DFT results

Within DFT-PBEsol, AgNaC2 [P4/mmm] is found to have a lowest zone-centre optic mode frequency (negative when imaginary) of 92.10 cm⁻¹, a mean electronic dielectric constant ε_∞ of 4.210 and a direction-averaged n(0) of 2.052.
Within DFT-r2SCAN, Pb5STe4 [C2/m] is found to have an atomic volume of 33.1 Å³/atom.
Within DFT-HSE06, Al4N3P [P3m1] (under an applied pressure of 9 GPa) is found to have an atomic volume of 11.8 Å³/atom.
PbSnBa2O6 [C2/m] (under uniaxial strain of +1% in the [100] direction) was studied in DFT-r2SCAN, where its E_strain equals 0.901 meV per atom and its σ_uniaxial (tensile > 0) equals 1.933 GPa.
Hg3Cd2STe4 [Cm] was studied in DFT-PBEsol, where its formation energy equals -0.25 eV per atom.
Within DFT-HSE06, ZnRhIrTa [I-4m2] (under uniaxial strain of -0.75% in the [001] direction) is found to have a lowest zone-centre optic mode frequency (negative when imaginary) of 136.9 cm⁻¹.
Rb2TiBr2Cl4 [I4/mmm] was studied in r2SCAN+D3(BJ), where its maximum zone-centre phonon frequency ω_max of the modelled cell equals 335.7 cm⁻¹ and its mixing energy relative to Rb2TiBr6 and Rb2TiCl6 in the Fm-3m structure equals 3.124 meV per atom.
Ca2SrNAs [P4/mmm] was studied in PET-MAD-S 1.6+D3(BJ) (machine-learned potential), where its second-order elastic constant C44 equals 38.05 GPa, its Poisson's ratio ν_H in the Hill approximation equals 0.186, its polycrystalline longitudinal sound velocity equals 5.820 km s⁻¹, its S-wave velocity of the polycrystalline material equals 3.614 km s⁻¹ and its Debye temperature from elastic wave velocities equals 419.6 K.